First-principles data

r2SCAN run on Si0.5Ge0.5(100)-(2×1), with one H on each dimer atom, then modified (H replaced by Cl: 0.8 per nm²), recoil ejection of SiCl from the surface, kick along the outward normal to the group SiCl as a whole, which has 3 Si-Ge bonds to the surface and whose Si lies 1.94 Å below the highest atom, 1.22 nm² cell at 0 K finished: mean length of its Si–Ge bonds with the surface prior to the kick = 2.41 Å, r(Si–Cl) within the group, before the kick = 2.08 Å, total Bader charge of the group before recoil = 0.17 e